Compound	Space group	System	Functional	Result
Ag1 Bi5 Ni4	Cmcm	(511) surface, non-spin-polarized	r2SCAN+rVV10	specific surface energy 0.74 J m-2
Fe5 Ga2 Si1	I4/mmm	(101) surface	r2SCAN	specific surface energy 1.79 J m-2
Hf3 La2	Cmcm	-	r2SCAN	density 9.36 g/cc; energy relative to competing phases 95 meV/atom; E_coh 5.29 eV atom⁻¹; Fermi-level density of states 0.67 per eV per atom
Al2 Ge1 Mn1	P4/nmm	(112) surface	r2SCAN	work function φ 4.23 eV
CaSiN2	I-42d	-	r2SCAN	E_f -1.43 eV atom⁻¹
Cu4NiGa3Te8	P-4	-	r2SCAN	magnetic moment 0.00 Bohr magnetons per atom
Bi2 Pd2 Pt1 Sb1	P6_3/mmc	-	r2SCAN+rVV10	E_f -0.33 eV atom⁻¹
CuZn2AlS4	I-4	(100) surface, slab: large	the study of adsorption in HSE06+D4 (starting from r2SCAN's structures)	ΔE_ads(CO) at the HSE06-D4 level -1.08 eV
TlBa4Mo5O20	I41/a	-	r2SCAN+U	E_f -2.43 eV atom⁻¹
Al6 H2 Na8 O27 Si6	P1	-	r2SCAN	density 2.36 g/cc; E_coh 5.56 eV atom⁻¹
YBiS3	Pnma	(100) surface, slab: large	the study of adsorption in HSE06+D4 (starting from r2SCAN+rVV10's structures)	HSE06+D4 adsorption energy of hydrogen 0.10 eV
Hf1 N6 Nb3	P2_1/m	neutral V(N) defect, nitrogen-rich environment	r2SCAN	ΔE_f 0.99 eV
Ca1 Ni35 Zn44	P-1	-	r2SCAN	E_f -0.20 eV atom⁻¹
Ni8 Rh4 Y5	I-4m2	-	PBEsol	rigidity modulus 52 GPa; Young modulus 139 GPa
Nb1 Ni6 Zr1	P-6m2	(20-21) surface, non-spin-polarized	r2SCAN	specific surface energy 2.41 J m-2
Ba27 O26 Te1	Fm-3m	-	PBE0	theoretical band gap 3.68 eV